Simulation summary

formula & case & theory & remark & result \\
\hline
shorted metal-ferroelectric-metal structure of Pca2_1 Hf$_{0.5}$Zr$_{0.5}$O$_{2}$(001) with Mo(110) as top and bottom electrodes & 8 cation planes thick, ordered alloy, bcc Mo strained to fit the film, abrupt single-domain model, polarization counted from cubic fluorite, with Hf in place of all the outermost cations at its top interface & r2SCAN+rVV10 & not checked against measurements & ΔΦ$_{Bn}$ (mean of top and bottom interfaces, up minus down polarization) -0.06 eV; E$_{up}$ − E$_{down}$ per unit area -0.02 J m-2; V$_{TE}$ at which both polarities are equally favorable in energy (first-order estimate) 0.01 V \\
short-circuited Pt(111)/wurtzite Al$_{0.67}$Sc$_{0.33}$N(0001)/Pt(111) capacitor & 8 cation planes thick, ordered alloy with zigzag chains of the rarer cation, fcc Pt strained to fit the film, abrupt single-domain model, with Ta in place of the metal of the electrode's first plane at its top interface & PBEsol on r2SCAN+rVV10 geometries & not checked against measurements; an electrode reconstructed & ΔΦ$_{Bn}$ (mean of top and bottom interfaces, up minus down polarization) 0.27 eV; E$_{up}$ − E$_{down}$ per unit area 2.40 J m-2 \\